Within transition-state theory on r2SCAN+rVV10, tetrakis(dimethylamido)hafnium adsorbed on a full inhibitor layer of N,N-dimethylaniline (bound by PhNMe2 → C8H10N* + ½ H2; 2.0 per nm²), less one molecule per cell, on bare W(110) surface (1.48 nm² slab cell, gas phase at 10 Pa) (remark: not checked against measurements; with estimated vibrations) is found to have a log₁₀ of the equilibrium fractional surface coverage of the undissociated molecule at 250 °C, reactions excluded of -6.7.
Within transition-state theory on r2SCAN+rVV10, acetylacetone (enol) adsorbed on TiN(111) capped by 1 ML O in the next-layer N positions, with one in three O bearing H (0.93 nm² slab cell, gas phase at 10 Pa) (remark: not checked against measurements) is found to have a log₁₀ of the equilibrium fractional surface coverage of the undissociated molecule at 250 °C, reactions excluded of -4.4.
MoCl5 adsorbed on a full inhibitor layer of butylphosphonic acid (bound by BuPO3H2 + H* → PC4H10O3* + H2; 5.1 per nm²), less one molecule per cell, on Si(100)-(2×1) with two H per dimer, one on each dimer atom (1.18 nm² slab cell, gas phase at 10 Pa) was studied in transition-state theory on r2SCAN+rVV10 (remark: not checked against measurements; with estimated vibrations), where its log₁₀ of the equilibrium fractional surface coverage of the undissociated molecule at 400 °C, reactions excluded equals -8.5.
Within transition-state theory on optB88-vdW//r2SCAN+rVV10, MoCl5 adsorbed on amorphous WO3 with 4.1 OH per nm² (a model of tungsten's native oxide) (1.46 nm² cell, gas at 10 Pa) (remark: not checked against measurements; one patch of a glass that a learned potential made) is found to have a log₁₀ of the equilibrium fractional surface coverage of the undissociated molecule at 250 °C, reactions excluded of -1.2.
HfI4 adsorbed on a full inhibitor layer of 3-hexyne (bound by hexyne → C6H9* + ½ H2; 3.2 per nm²), less one molecule per cell, on bare Ru(0001) surface (1.57 nm² slab cell, gas phase at 10 Pa) was studied in transition-state theory on optB88-vdW//r2SCAN+rVV10 (remark: not checked against measurements; it binds more strongly between the inhibitors; with estimated vibrations), where its log₁₀ of the equilibrium fractional surface coverage of the undissociated molecule at 250 °C, reactions excluded equals -8.6.
Tricarbonyl(trimethylenemethane)ruthenium adsorbed on a full inhibitor layer of benzotriazole (bound by benzotriazole + OH* → C6H4N3* + H2O; 2.1 per nm²) on a-SiO₂ (4.1 OH/nm²) (1.45 nm² slab cell, gas phase at 10 Pa) was studied in transition-state theory on rev-vdW-DF2//r2SCAN+rVV10 (remark: not checked against measurements; one patch of a glass that a learned potential made; the slab has a lower form; with estimated vibrations), where its log₁₀ of the equilibrium fractional surface coverage of the undissociated molecule at 250 °C, reactions excluded equals -7.6.
MoO2Cl2 adsorbed on a full inhibitor layer of 1,2-ethanedithiol (bound by ethanedithiol + NH2* → C2H5S2* + NH3; 3.4 per nm²), less one molecule per cell, on non-crystalline Si₃N₄ with 4.3 surface NH₂ and 4.3 surface NH per square nanometer (1.16 nm² slab cell, gas phase at 10 Pa) was studied in transition-state theory on r2SCAN+rVV10 (remark: not checked against measurements; one patch of a glass that a learned potential made; the reference layer relaxed to a lower form; the slab has a lower form; with estimated vibrations), where its log₁₀ of the equilibrium fractional surface coverage of the undissociated molecule at 400 °C, reactions excluded equals -8.5.
H2 adsorbed on a full inhibitor layer of trimethoxy(propyl)silane (bound by Si(nPr)(OMe)3 + H* → SiC5H13O2* + CH4O; 1.6 per nm²) on a-Ta₂O₅ (4.7 OH/nm²) (1.27 nm² slab cell, gas phase at 10 Pa) was studied in transition-state theory on ωB97M-V//r2SCAN+rVV10 (remark: r2SCAN+rVV10 missed its lab check on layers' densities and losses; one patch of a glass that a learned potential made; the slab has a lower form), where its log₁₀ of the equilibrium fractional surface coverage of the undissociated molecule at 250 °C, reactions excluded equals -8.5.
Within transition-state theory on optB88-vdW//r2SCAN+rVV10, isopropanol adsorbed on a-HfO₂ (6.7 OH/nm²) (1.19 nm² slab cell, gas phase at 10 Pa) (remark: not checked against measurements; one patch of a glass that a learned potential made) is found to have a log₁₀ of the equilibrium fractional surface coverage of the undissociated molecule at 250 °C, reactions excluded of -1.8.
Mo(CO)6 adsorbed on a full inhibitor layer of iodoethane (bound by EtI + H* → C2H5* + HI; 4.5 per nm²) on a-Al₂O₃ (7.2 OH/nm²) (1.11 nm² slab cell, gas phase at 10 Pa) was studied in transition-state theory on HSE06-D3(BJ)//r2SCAN+rVV10 (remark: not checked against measurements; one patch of a glass that a learned potential made; the slab has a lower form; with estimated vibrations), where its log₁₀ of the equilibrium fractional surface coverage of the undissociated molecule at 250 °C, reactions excluded equals -7.0.
Within transition-state theory on optB88-vdW//r2SCAN+rVV10, MoF6 adsorbed on amorphous MoO₃ with an OH density of 4.1 nm⁻², as a model of native Mo oxide (1.46 nm² slab cell, gas phase at 10 Pa) (remark: not checked against measurements; one patch of a glass that a learned potential made) is found to have a log₁₀ of the equilibrium fractional surface coverage of the undissociated molecule at 250 °C, reactions excluded of -10.9.
Within transition-state theory on r2SCAN+rVV10, tetrakis(dimethylamido)hafnium adsorbed on a full inhibitor layer of ethanethiol (bound by EtSH → C2H5S* + ½ H2; 6.1 per nm²) on bare Cu(111) surface (1.48 nm² slab cell, gas phase at 10 Pa) (remark: not checked against measurements; with estimated vibrations) is found to have a log₁₀ of the equilibrium fractional surface coverage of the undissociated molecule at 250 °C, reactions excluded of -11.2.
Within transition-state theory on r2SCAN+rVV10, H2 adsorbed on a full inhibitor layer of 3-hexyne (bound by hexyne + H* → C6H11*; 3.0 per nm²) on hydroxylated m-ZrO₂(-111) surface (4.5 bridging OH/nm²) (1.33 nm² slab cell, gas phase at 10 Pa) (remark: this method missed its lab check on layers' densities and losses) is found to have a log₁₀ of the equilibrium fractional surface coverage of the undissociated molecule at 250 °C, reactions excluded of -9.6.
HfCl4 adsorbed on a full inhibitor layer of butanal (bound by butanal → C4H7O* + ½ H2; 5.9 per nm²) on bare Mo(110) surface (1.54 nm² slab cell, gas phase at 10 Pa) was studied in transition-state theory on rev-vdW-DF2//r2SCAN+rVV10 (remark: not checked against measurements; with estimated vibrations), where its log₁₀ of the equilibrium fractional surface coverage of the undissociated molecule at 250 °C, reactions excluded equals -9.4.
Within transition-state theory on r2SCAN+rVV10, H2 adsorbed on Cu₂O(100) slab with 5.6 bridge-bonded OH per nm² (native Cu oxide model) (1.43 nm² slab cell, gas phase at 10 Pa) (remark: not checked against measurements) is found to have a log₁₀ of the equilibrium fractional surface coverage of the undissociated molecule at 250 °C, reactions excluded of -7.0.
MoO2Cl2 adsorbed on a full inhibitor layer of (dimethylamino)trimethylsilane (bound by SiMe3(NMe2) + H* → SiC3H9* + C2H7N; 3.4 per nm²), less one molecule per cell, on a-TiO₂ (4.1 OH/nm²) (1.46 nm² slab cell, gas phase at 10 Pa) was studied in transition-state theory on r2SCAN+rVV10 (remark: not checked against measurements; one patch of a glass that a learned potential made; with estimated vibrations), where its log₁₀ of the equilibrium fractional surface coverage of the undissociated molecule at 400 °C, reactions excluded equals -8.2.
AsH3 adsorbed on Si0.5Ge0.5(100)-(2×1), with one Cl on each dimer atom (1.22 nm² cell, gas at 10 Pa) was studied in transition-state theory on rev-vdW-DF2//r2SCAN+rVV10 (remark: not checked against measurements; one random arrangement of the alloy), where its log₁₀ of the equilibrium fractional surface coverage of the undissociated molecule at 250 °C, reactions excluded equals -9.1.